Computed values

r2SCAN-D4//ωB97X-D3(BJ) predicts that the gas-phase reaction Si(CH3)3(NH2) + NH3 → Si(CH3)2(NH2)2 + CH4 (remark: the same calculation in ωB97M-V missed its lab check on activation energies) has a ΔH‡ (298 K, singlet path, vs. separated reactants) of 179.1 kJ/mol.
PBEsol on HSE06 geometries predicts that an N vacancy (charge +1; 1.2 Å into the amorphous Si3N4 from the interface at the metal face (0001) of Al0.25Ga0.75N; nearest its centre are Ga at 1.8 Å, Si at 1.8 Å and Si at 1.8 Å) in a stack of Si3N4 on the polar faces of Al0.25Ga0.75N (remark: atoms' shifts narrowly missed their lab check; one small model of the interface) has a change in initial-state Ga 2p binding energy caused by the defect at one atom 1.8 Å from its centre of 0.98 eV, an initial-state ΔBE(Si 2p) due to the defect (avg. of 2 atoms, 1.8 Å from defect center) of 1.03 eV, a change in initial-state N 1s binding energy caused by the defect at one atom 2.6 Å from its centre of 0.88 eV, a change in initial-state N 1s binding energy caused by the defect at one atom 2.7 Å from its centre of 0.66 eV, a defect-induced initial-state N 1s binding-energy shift for one atom 2.8 Å from the defect center (lower-valued of 2 site types at that distance) of 0.71 eV and a defect-induced N 1s core-level binding energy shift (initial-state approximation, single atom at 2.8 Å from the defect centre, higher-valued of 2 groups there) of 0.78 eV.
DFT (r2SCAN) gives a Zn atom (bonded to 3 O; to 4 O without the defect; 1.53 Å from the defect) at an O vacancy (charge 0; the missing O was bonded to 1 Ga and 2 Zn; nearest metals Ga at 1.5 Å, Zn at 1.5 Å, Zn at 2.2 Å, Zn at 3.2 Å and Zn at 3.6 Å) in amorphous oxide of Ga and Zn in the atomic ratio 1:5 (remark: not checked against measurements; a learned potential made the glass; with the core hole its sign may differ) a Zn 1s BE shift (initial state only) vs. mean Zn BE of the defect-free film of 0.45 eV and a Zn 1s BE shift (initial state only, same atom, defective minus pristine) of 0.90 eV.
RPBE//r2SCAN+rVV10 predicts that the reaction Hf* + 4 F* + 4 Si(CH3)3(OCH3)(g) → Hf vacancy + Hf(OCH3)4(g) + 4 SiF(CH3)3(g) at a top Hf atom (originally bonded to 6 F; already out on the surface, 6.3 Å from its lattice site) on fluorinated m-HfO2(-111), F areal density 18.3 × 10¹⁴ cm⁻² (1.31 nm² supercell with the surface rebuilt) (remark: r2SCAN+rVV10 missed its lab check on which materials etch; the surface has many rebuilt forms, and lower ones may exist; the surface is metastable, as it has a lower form) has an overall reaction energy, normalised to the number of atoms removed of 0.55 eV.
DFT (PBEsol) predicts that a 4-atom manganese nucleus on clean WC(0001) (W-terminated) (lowest total energy among the structures sampled, no cluster-surface reaction) (remark: the same calculation in r2SCAN+rVV10 missed its lab check) has an energy released per atom when isolated adatoms aggregate into the cluster (positive if exothermic) of 0.33 eV, an E_detach (one atom to an isolated adatom) of 0.33 eV, a per-atom atomisation energy of the adsorbed cluster into gas-phase atoms, leaving the clean slab of 3.83 eV and a reaction energy for dissociation into adsorbed fragments of 2 and 2 atoms of 0.91 eV.
RPBE//rev-vdW-DF2 predicts that the reaction AlClI2* → AlI2* + Cl* on Al/Co-terminated CoAl(110) precovered with 6.6 Cl per nm² (0.91 nm² cell) (remark: the layer rearranges into a higher form than its reference, and a lower one may exist; the program warned about an electronic state; no saddle was found on the path; the reactant is unbound in this method, so this means little) has a maximum energy along the proposed reaction path, relative to the adsorbed reactant of 0.68 eV.
r2SCAN on r2SCAN+rVV10 geometries predicts that reacted AsH3 (split into AsH (on N and Si), H (on Si) and H (on N)) on pristine (0001) facet of β-phase Si3N4 (surface concentration Γ = 0.67 nm⁻²) (remark: the surface is metastable, as it has a lower form; other products may be lower) has an adsorption-induced vacuum level shift ΔE_vac (relative to the surface without adsorbate) of -0.34 eV.
DFT (PBEsol) gives the band of the Ge-Si stretch of SiH bonded to two Cl and Ge (one mode per cell) at the reacting site after the step SiH2Cl2(g) → SiHCl2* + H* (at the two atoms of one dimer (bare Ge and bare Ge)) on pristine Si(001)(2×1) (simulation cell of 2.4 nm²) (remark: the product may have lower forms) an average bond length for the stretching mode of 2.367 angstrom.
HSE06 ΔSCF on r2SCAN+rVV10 geometries gives a surface Hf atom (bonded to 6 O, and to O of the adsorbate; 1.5 Å below the adsorbate-free surface's top heavy atom) beside the adsorbed product of the step O-MoCl4* + H2O → O-MoCl3(OH)* + HCl (earlier: MoCl5 binds at O-H and loses Cl as HCl) on hydroxylated monoclinic HfO2(-111), with 2.3 terminal OH and 2.3 bridging OH per nm² (coverage 0.76 per nm²) (remark: its lab check passed, but had no case like this; its calibration, in a metal, may not carry over; the product may have lower forms; less sure for a transition metal in a compound) a Hf 4f7/2 binding energy (referenced to the vacuum level of the adsorbate-free surface, calibrated to one measured line) of 21.64 eV.
r2SCAN+rVV10//rev-vdW-DF2 gives the dissociation of adsorbed NbBr5 into adsorbed NbBr4 and Br on the I-covered, Si-terminated NbSi2(10-12) surface (5.2 I nm⁻²) (A = 1.53 nm²) (remark: the same calculation in rev-vdW-DF2 missed its lab check on clean surfaces' barriers; the saddle has no imaginary mode on a rigid slab; the surface itself rearranges; the layer rearranges into a higher form than its reference, and a lower one may exist) an ETS − E(gas-phase reactant) of 0.30 eV.
hybrid DFT (HSE06) predicts that a K_Al center in wurtzite aluminum nitride (charge +1, spin 3/2, about C3v symmetry, nucleus: Al with 4 N at 1.86 to 1.89 Å, 1.89 Å from the atom with the most spin, mean of 6 alike) (remark: a state with opposed spins is lower; the ground state is unsure; the sign means little, as η is near 1) has a ²⁷Al quadrupolar coupling constant of 4.65 MHz and a η of 0.92.
DD-PBE0 on HSE06 geometries predicts that vanadium incorporated on the silicon sublattice in sinoite (disilicon dinitride oxide) (charge -1, spin 1, about C1 symmetry, nucleus: N with 2 Si at 1.67 Å and 1 V at 1.95 Å, 1.95 Å from the atom with the most spin) has an a_iso(¹⁴N) of -4.32 MHz, a ¹⁴N dipolar HFCC A_dip (A∥ = A_iso + 2A_dip) of 0.20 MHz and an atomic spin population (Voronoi partitioning) of 0.028 electrons.
harmonic transition-state theory on RPBE//rev-vdW-DF2 predicts that the reaction Mo(C6H6)2* → Mo(cyclo[CCHCHCHCHCH])(C6H6)* + H* on Mo/Si-terminated tetragonal MoSi2(110) (remark: the reactant is unbound in this method, so this means little) has a log₁₀ of the forward rate constant kf (s⁻¹) at 200 °C of 7.6, a log₁₀ of the forward rate constant kf (s⁻¹) at 300 °C of 8.5 and a log₁₀ of the forward rate constant kf (s⁻¹) at 400 °C of 9.1.
r2SCAN on HSE06 geometries predicts that an Ag_Si center in zinc-blende SiGe (F-43m) (an ordered alloy, charge -2, spin 1/2, about C1 symmetry, nucleus: Si with 4 Ge at 2.39 to 2.41 Å, 6.06 Å from the atom with the most spin) has an atomic spin population (Voronoi partitioning) of 0.028 electrons.
hybrid DFT (HSE06) gives a Bi_La center in A-type lanthanum oxide (charge +1, spin 1/2, about C3v symmetry, nucleus: La with 7 O at 2.38 to 2.75 Å, 5.32 Å from the atom with the most spin, mean of 3 alike) (remark: this charge is never the stable one) an atomic spin population (Voronoi partitioning) of 0.002 electrons and a p-projected spin magnetization within the atom's PAW sphere of 0.001 electrons.
PBE0-D3(BJ)//ωB97X-D3(BJ) predicts that the gas-phase dissociative ionization e⁻ + SbH2(OtBu) → SbH2⁺ + OtBu + 2 e⁻ (remark: not checked against measurements) has a thermodynamic energy threshold E_thr at 0 K of 11.32 eV.
hybrid DFT (HSE06) predicts that a V_O defect in the vicinity of the interface between Al2O3 and the In-terminated (001) surface of InP (0.7 Å into the amorphous Al2O3 from interface 2, the lower cation-terminated (001) face of InP against Al2O3, at a site bonded to 2 Al + 1 In) (remark: one site in one model; a lower structure may be missing; this method missed its lab check; includes rebonding) has a mass-weighted displacement ΔQ between charge states +2 and 0 of 14.3 amu^½ Å.
rev-vdW-DF2 predicts that the reaction Rh(EtCp)(CO)2* → Rh(cyclo[C(CHCH3)CHCHCHCH])(CO)2* + H* on Rh(111) precovered with 1.3 (EtCp) per nm² (A = 1.57 nm²) has a TS C···H distance (bond cleavage) of 1.55 angstrom, a TS imaginary mode frequency with a frozen slab (absolute value) of 922 cm-1, a net adsorbate charge at the transition state from Bader analysis of -0.37 e and a zero-point vibrational energy correction to the forward reaction barrier of -0.18 eV.
r2SCAN+rVV10//rev-vdW-DF2 predicts that CH3NH(ads) → CH3N(ads) + H(ads) on the Pt(111) surface (remark: the same calculation in rev-vdW-DF2 missed its lab check) has an activation energy (Ea) relative to the adsorbed reactant state of 1.06 eV.
harmonic transition-state theory on optB88-vdW//rev-vdW-DF2 predicts that the reaction SiBr* → Br* + Si* on Si-terminated Mo5Si3(110) (remark: the same calculation in rev-vdW-DF2 missed its lab check on barriers) has a log₁₀ of the forward rate constant kf (s⁻¹) at 200 °C of 4.7, a log₁₀ of the forward rate constant kf (s⁻¹) at 300 °C of 6.1, a log₁₀ of the forward rate constant kf (s⁻¹) at 400 °C of 7.1 and a log10(k_rev/s⁻¹) at 300 °C, per site at unit coverages of 4.5.
DD-RSH-CAM gives a Sb_S center in Zn4SeS3 (P-43m) (ordered phase of the alloy) (remark: this charge state isn't settled) a closest antimony–sulfur distance, charge state +5 of 2.48 angstrom, a Sb off-site displacement, q = +5 of 1.86 angstrom, a closest antimony–selenium distance, charge state +2 of 2.71 angstrom, a Sb off-site displacement, q = +2 of 0.44 angstrom, a closest antimony–zinc distance, charge state +1 of 2.68 angstrom and a Sb off-site displacement, q = +1 of 0.00 angstrom.
r2SCAN on HSE06 geometries predicts that the Sr_Zr–V_O pair in monoclinic zirconia (-1 charge state, spin-1/2, at the O site with 3 Zr neighbors at an average distance of 2.09 Å, near-C1 symmetry) has an integrated spin density summed over all O sites of 0.29 electrons, an integrated spin density summed over all Sr sites of 0.15 electrons and an integrated spin density summed over all Zr sites of 0.56 electrons.
TASK predicts that interstitial O atom in the vicinity of the a-Al2O3/a-InGa3Zn2O8 interface (interface 1, depth 5.8 Å (a-InGa3Zn2O8), coordinated by 1 O at charge +2 and by 1 Ga, 2 In, 1 Zn at charge -2) (remark: one site in one model; the glass itself may hold the carrier; the defect moves or rebonds away from this site; its depth differs with its charge; the same calculation in HSE06 missed its lab check) has a Fermi level above the amorphous InGa3Zn2O8 VBM at which charge states 0 and -2 have equal formation energy of 0.54 eV.
RPBE predicts that the Ir(111)/Si-terminated 3C-SiC(111) coincidence interface containing Ti (1 solute per 0.77 nm², 4:3 surface unit cell match, twist angle 30°, SiC strain 1.9% and 1.9%) (remark: not checked against measurements; an idealized interface, with no sites tried inside the SiC) has a ΔE_seg for the most stable segregation site, bulk Ir substitutional reference (negative = attractive) of -0.18 eV.
rev-vdW-DF2 gives Si2H6 on CoSi2(111), Si termination, precovered with 4.0 (Cp) per nm² (A = 1.49 nm²) (remark: the layer has a lower arrangement that the search missed) a Bader net charge Q_ads of 0.01 e, a ΔWF on adsorption of -0.01 eV and a wavenumber of the stiffest harmonic adsorbate mode of 2175 cm-1.
ωB97M-V/SMD//B3LYP-D4 gives the aqueous-phase oxidation of the silicon–germanium bond in SiH(OH)2-GeH3 (a model cluster for SiGe) using H2O2 as the oxidant along with NH3 (stepwise oxidation mechanism, with 3 additional explicit waters, etchant as a preformed complex at 1 M) (remark: this method missed its lab check; ωB97M-V's barriers for Ge and SiGe are far above those from measured etch rates) a ΔE‡_elec(gas) contribution to ΔG‡ (25 °C) of -4.2 kJ/mol, an implicit-solvent correction to the activation free energy at 25 °C of -13.8 kJ/mol, a zero-point correction to the Gibbs free energy barrier at 25 °C of 11.2 kJ/mol, a thermal enthalpy contribution to the Gibbs free energy of activation at 25 °C of -2.8 kJ/mol and an activation entropy term −TΔS‡ at 25 °C of 61.5 kJ/mol.
RPBE predicts that trivalent Si center back-bonded to two Si atoms and one O atom near the interface of Si(001)/SiO2/HfO2 (0.5 Å into the Si from interface 4, the lower (001) face of Si against SiO2, total charge 0, reaction: Si-H + HF → Si-F + H2) (remark: one path at one site in one model; not checked against measurements) has a ΔE of reaction, isolated reactants to isolated products of -1.13 eV.
HSE06 on r2SCAN geometries gives an In atom (bonded to 5 O; 3.18 Å from the defect) at an O vacancy holding one H (charge -1; as H on metal; the missing O was bonded to 3 In and 1 Zn; nearest metals Zn at 1.7 Å, In at 1.9 Å, In at 2.7 Å, Zn at 3.1 Å and In at 3.2 Å) in amorphous 5:1:6 indium-gallium-zinc oxide (remark: such values missed their lab check, which had only other elements; a learned potential made the glass; metals trap two of the electrons, and in HSE06 such forms are almost never as stable as charge +1) a ¹¹⁵In quadrupolar coupling constant C_Q of -199 MHz.
DFT (r2SCAN) gives the oxygen vacancy near the interface of a HfO2/SiO2 bilayer on (001)-oriented Si0.75Ge0.25 strained to the lattice parameter of Si (2.6 Å into the amorphous SiO2 from interface 1, the upper (001) face of Si0.75Ge0.25 against SiO2, total charge 0, reaction: among the atoms of Si-Si + H2O, a step that breaks Si-H and O-H and forms Si-H and O-H) (remark: one path at one site in one model; not checked against measurements) an IS energy referenced to the separated reactants, neutral site and gas-phase H2O of -2.90 eV and a final-state energy relative to the isolated neutral site and gas-phase H2O of -2.90 eV.
DFT (r2SCAN) gives Ag at the coincidence interface of Ru(0001) with Ti(0001) (one solute atom per 1.01 nm², matched at 16:13 surface cells, rotated by 13.9°, Ti strained by 2.2% and 2.2%) (remark: not checked against measurements; an idealized interface, with no sites tried inside the Ti; a lower structure may exist) a ΔE_seg for the most stable segregation site, bulk Ru substitutional reference (negative = attractive) of -0.78 eV.
r2SCAN molecular dynamics predicts that the recoil ejection of TiF from the surface of TiN (100) (bare starting surface, added fluorine coverage 2.8 nm⁻²) (T = 0 K, supercell area 0.71 nm², one trajectory following a 8.526 eV outward normal recoil of the whole TiF species, with its Ti atom 1.82 Å deeper than the topmost atom and 5 Ti–N bonds to the surface) has a maximum attractive force on the departing TiF of 4.72 eV/Å, a Δz of TiF at F_max of 1.21 angstrom, an ejection angle from the surface normal as the TiF clears the surface of 12 °, a parallel kinetic energy E∥ of TiF on clearing the surface of 0.01 eV, a kinetic energy of TiF in its center-of-mass frame as it clears the surface of 0.07 eV and a slab kinetic energy at the moment of TiF escape of 0.62 eV.
optB88-vdW//rev-vdW-DF2 gives RuCl4 adsorbed on NH-precovered Ru(0001) with 7.9 NH per nm² (A = 1.02 nm²) (remark: the same calculation in rev-vdW-DF2 missed its lab check on clean surfaces; it may split as it lands) an adsorption energy penalty vs. the clean surface (positive = weaker binding) of 1.37 eV.